Simulation summary

We ran r²SCAN+rVV10 with HSE06 band edges on the BiSe2(10-1) (C2/m)/Sr2PdO3(001) (Immm) heterojunction and found that its valence offset (film less substrate) is 0.300 eV and its conduction offset (film less substrate) is -0.785 eV.
When the CaO(100) (Fm-3m)/PtS(101) (P42/mmc) heterojunction is calculated with r²SCAN+rVV10 with HSE06 band edges, the valence offset (film less substrate) is -1.61 eV and the conduction offset (film less substrate) is 2.13 eV.
When the PbS(110) (Fm-3m)/SrBiO3(010) (P21/c) heterojunction is calculated with r²SCAN+rVV10 with HSE06 band edges, the valence offset (film less substrate) is 1.27 eV and the conduction offset (film less substrate) is 0.628 eV.
When the BaNiF6(10-10) (R-3m)/ZnP2(001) (P43212) heterojunction is calculated with r²SCAN+rVV10 with HSE06 band edges, the valence offset (film less substrate) is -2.52 eV and the conduction offset (film less substrate) is -0.665 eV.
We ran r²SCAN+rVV10 with HSE06 band edges on the MgO(100) (Fm-3m)/SrAu2O4(101) (I41/a) heterojunction and found that its valence offset (film less substrate) is -0.257 eV and its conduction offset (film less substrate) is 3.31 eV.
When the ZnS(100) (F-43m)/ZrO2(100) (P42/nmc) heterojunction is calculated with r²SCAN+rVV10 with HSE06 band edges, the valence offset (film less substrate) is 2.15 eV and the conduction offset (film less substrate) is -0.143 eV.
When P-3m1 CaI2(0001) on Immm Sr2PdO3(001) is calculated with r²SCAN+rVV10 with HSE06 band edges, the valence offset (film less substrate) is -2.94 eV and the conduction offset (film less substrate) is -0.693 eV.
We ran r²SCAN+rVV10 with HSE06 band edges on the TeO2(101) (P41212)/MgSb2O6(100) (P42/mnm) heterojunction and found that its valence offset (film less substrate) is 1.78 eV and its conduction offset (film less substrate) is 2.63 eV.
We ran r²SCAN+rVV10 with HSE06 band edges on the LiF(100) (Fm-3m)/InSe(0001) (P63/mmc) heterojunction and found that its valence offset (film less substrate) is -3.43 eV and its conduction offset (film less substrate) is 7.30 eV.
When the Sb2S3(100) (Pnma)/KBr(110) (Fm-3m) heterojunction is calculated with r²SCAN+rVV10 with HSE06 band edges, the valence offset (film less substrate) is 1.31 eV and the conduction offset (film less substrate) is -2.42 eV.
We ran r²SCAN+rVV10 with HSE06 band edges on the Mg3Sb2(0001) (P-3m1)/GaSe(0001) (P-6m2) heterojunction and found that its valence offset (film less substrate) is 1.71 eV and its conduction offset (film less substrate) is 0.444 eV.
When P63/mmc WSe2(0001) on Pbam Bi2Al4O9(100) is calculated with r²SCAN+rVV10 with HSE06 band edges, the valence offset (film less substrate) is 0.618 eV and the conduction offset (film less substrate) is -1.83 eV.